Crystal, Space group, System, Functional, Remark, Result
Ge5Si, P21/m, "(010) surface, 6.0 Å film, hydrogen-capped", LDA, -, electron affinity 3.5 eV
σ-Ni2P2O7, P21/c, -, GGA-PBEsol, not the ground state, net magnetic moment 0.4 μB per atom
francium silver gallium fluoride (Fr2AgGaF6), Fm-3m, "Pb dopant on a Ga site, 1 of 4 replaced", r²SCAN, "doubtful: the moment doesn't fit the electron count, so bands are partly filled on this k-mesh", net spin moment of the cell 0.750 μB; largest spin moment on one atom 0.104 μB
zirconium lead oxide (Zr6Pb2O), P4/mnc, -, HSE06, -, density of states within about 0.4 eV of the Fermi level 0.495 states/eV per atom
HfPt2S3Se3, Cm, -, rVV10, -, mean electron effective mass 0.41 electron masses
strontium niobium titanium oxide (Sr3NbTi2O9), P-3m1, -, PBEsol+DMFT, -, largest lasting moment of a d shell in the paramagnet 0.139 μB; largest instantaneous moment of a d shell 1.423 μB
ZnInPS, R3m, -, LDA, doubtful: it includes the strain energy of another functional's geometry, formation energy -0.5 eV per atom
indium gallium aluminum phosphide (InGa3Al2P6), C2, "(100) facet, slab thickness = 17.6 Å", r²SCAN, -, electron affinity 4.3 eV